Simulation summary

At the r²SCAN level, a MgNi<sub>3</sub>B<sub>2</sub>(10-10) slab in P6<sub>2</sub>22, #180 (remark: on the MgNi side of (10−10), nearest to Ni) shows a H<sub>2</sub> dissociated-state energy with the fragments next to each other (r2SCAN meta-GGA) of -1.56 eV.
At the r²SCAN level, a ThNiSi<sub>3</sub>(100) slab in I4mm, #107 (remark: on (100), nearest to Ni and Si) shows a H<sub>2</sub> dissociated-state energy with the fragments next to each other (r2SCAN meta-GGA) of -0.11 eV.